DFT results

r2SCAN+rVV10 gives MgLaSb3 (Pbcm, no. 57) a DOS at E_F of 0.32 per eV per atom.